Simulation summary

HISS run on Al₄GaN₂As₃ (No. 160), (11-20)-oriented surface, 3.7 Å thin film (remark: doubtful: it includes the strain energy of another functional's geometry) finished: surface energy = 0.1 J/m^2
DFT-PBEsol run on Cu3Au-type Pt₃Mn, Ir replacing Pt, 1 out of 24 finished: density of states N(E) averaged over approximately E_F ± 0.4 eV = 0.859 states/eV per atom, spin polarisation near the Fermi level = 39.62 %, largest local magnetic moment (spin contribution) = 3.773 μB
v2-sregTM run on In₄AuRh, film, in (101) orientation,, t_film ≈ 7 Å, surface ∥ parent {111}_cubic (remark: doubtful) finished: density of states N(E) averaged over approximately E_F ± 0.2 eV = 0.507 states/eV per atom
PET-OMat-S (machine-learned potential) run on CrMoTa₂N₄ (No. 187), (11-20)-oriented surface, 4.2 Å thin film finished: surface energy = 2.1 J/m^2
HISS run on Mo₂WTa₃ (No. 123), (101)-oriented surface, 9.1 Å thin film finished: work function Φ = 3.8 eV
DFT-r2SCAN run on beta-CrRbCl₃ (No. 12), (110)-oriented surface, 12.0 Å thin film (remark: not the ground state) finished: largest local magnetic moment (spin contribution) = 3.580 μB
DFT-r2SCAN run on Lu₃Se₂S₂ (No. 2) finished: a-axis length = 3.867 angstrom, b-axis lattice constant = 6.650 angstrom, c = 6.819 angstrom, mass density = 7.495 g/cm3, average nearest-neighbor distance = 2.720 angstrom, average distance from Lu to its 6 nearest neighbors = 2.739 angstrom
mBEEF run on Cu₆Ni₄ZrHf (No. 71) (remark: doubtful: it includes the strain energy of another functional's geometry) finished: E_form = -0.2 eV atom⁻¹
DFT-HSE06 run on BiSb3O2S4 (Cm) finished: median ħω of optical transitions = 4.430 eV
MS-B86bl run on TiWZr₂Te₈ (No. 12) finished: density of states N(E) averaged over approximately E_F ± 0.4 eV = 0.552 states/eV per atom
WC run on Sc2WBiO8 (Cmmm), (010) surface, 6.9 Å film (remark: doubtful: it includes the strain energy of another functional's geometry) finished: surface energy = 0.5 J/m^2
DFT-PBEsol run on Al₂Ag₃Sr (No. 63), neutral Ag vacancy (8-fold site), supercell size: 24 atoms finished: density of states N(E) averaged over approximately E_F ± 0.4 eV = 0.409 states/eV per atom
DFT-r2SCAN run on SnAg₃Se₄ (No. 42) finished: cell volume per atom = 27 Å³/atom
DFT-PBEsol run on KCsC₂ (No. 62), (010)-oriented surface, 11.7 Å thin film finished: E_vac − E_CBM = 0.8 eV
DFT-PBEsol run on V5W4 (P-3m1), Mo substituting for W (next to 8 V), 1 in 16 finished: substitutional energy = -0.1 eV
DFT-PBEsol run on Cu3BiS4 (I-42m), neutral H interstitial, 32-atom cell, from the pure elements finished: ΔE_f = 0.1 eV
vdW-DF-cx run on Sr3CaIrO6 (R-3c), P substituting for O, 1 in 24 (remark: doubtful: the moment doesn't fit the electron count, so bands are partly filled on this k-mesh) finished: M_tot per cell = 2.707 μB, largest local magnetic moment (spin contribution) = 0.542 μB
HSE03 run on ZrGeSSe₃ (No. 36), freestanding sheet, 2L finished: theoretical band gap = 1.4 eV
MS-B86bl run on Pt₂YLa (No. 38), (110)-oriented surface, 10.2 Å thin film finished: work function Φ = 2.9 eV
MS-PBEl run on BiCuAuIn (No. 156), (11-20)-oriented surface, 6.5 Å thin film (remark: doubtful: it includes the strain energy of another functional's geometry) finished: surface energy = 0.7 J/m^2
DFT-r2SCAN run on GaFrSSe (No. 2), (100)-oriented surface, 5.5 Å thin film finished: theoretical band gap = 3.0 eV
DFT-r2SCAN run on GaCuLaMg (No. 216), neutral Ga-on-Mg antisite, supercell size: 32 atoms finished: density of states N(E) averaged over approximately E_F ± 0.4 eV = 0.414 states/eV per atom
DFT-PBEsol run on IrSc₂O₆ (No. 136), (001)-oriented surface, 18.7 Å thin film finished: density of states N(E) averaged over approximately E_F ± 0.2 eV = 0.717 states/eV per atom
DFT-PBEsol run on Si₂CGe (No. 8), (010)-oriented surface, 6.6 Å thin film finished: surface energy = 1.2 J/m^2
optB88-vdW run on Y2Sc4Sn3O2 (I4/mmm), (101) surface, 12.8 Å film (remark: doubtful: it includes the strain energy of another functional's geometry) finished: surface energy = 1.3 J/m^2
DFT-PBEsol run on SnAu₃P₇ (No. 11), Al replacing Sn, 1 out of 4 finished: substitutional energy = -0.9 eV
r²SCAN+D3(BJ) run on TiHfSSe₃ (No. 6) finished: E_form = -1.5 eV atom⁻¹
DFT-r2SCAN run on CrSi2-type TaGe₂, (0001)-oriented surface, 6.7 Å thin film finished: density of states N(E) averaged over approximately E_F ± 0.2 eV = 0.835 states/eV per atom
DFT-PBEsol run on TiMg₆O₈ (No. 225), Ga replacing Mg, 1 out of 24 finished: substitutional energy = 3.8 eV
DFT-r2SCAN run on Sc₂YN₃ (No. 11), (100)-oriented surface, 11.3 Å thin film finished: E_vac − E_VBM = 3.1 eV
optB88-vdW run on Hf₅CN₄ (No. 12), (100)-oriented surface, 18.5 Å thin film finished: density of states N(E) averaged over approximately E_F ± 0.2 eV = 0.286 states/eV per atom
DFT-PBEsol run on Nb₂Ta₂C₃, film, in (11-20) orientation,, approximately 8 Å thick, indexed in the ordered unit cell, with Ti on the outermost Ta sites finished: average nearest-neighbor distance = 2.093 angstrom, height difference Δz between the highest and lowest atoms = 6.268 angstrom, nearest-neighbour separation between a substitutional atom and the host film = 2.042 angstrom